Calculated properties

V_As near the Al0.25Ga0.75As/GaAs(001) interface, with the Al0.25Ga0.75As pseudomorphic, 7.8 Å into the Al0.25Ga0.75As from interface 2, at a site bonded to 1 Al + 3 Ga by r2SCAN (remark: one site in one model; not converged with the cell's size; the same calculation in HSE06 missed its lab check) => transition level above valence band of GaAs (-1/-3) 0.84 eV
regular As-As bond with added NH near the interface of Al2O3 on As-terminated GaAs(001), 1.0 Å into the GaAs from interface 1, the upper As-terminated (001) face of GaAs against Al2O3 by r2SCAN (remark: one site in one model; one charge is only metastable; a lower structure may be missing; the passivant doesn't stay bonded at the defect; the defect moves or rebonds away from this site; the same calculation in HSE06 missed its lab check) => transition level above valence band of GaAs (+1/0) -1.06 eV
arsenic on the gallium site near the HfO2/GaAs(110) interface, 1.1 Å into the GaAs from interface 2, the lower (110) face of GaAs against HfO2, at a site bonded to 3 As + 1 O by HISS (remark: one site in one model; a metastable level in HSE06; includes a wider rearrangement of the stack; the defect moves or rebonds away from this site; not converged with the cell's size; the same calculation in HSE06 missed its lab check) => transition level above valence band of GaAs (-1/-2) 0.85 eV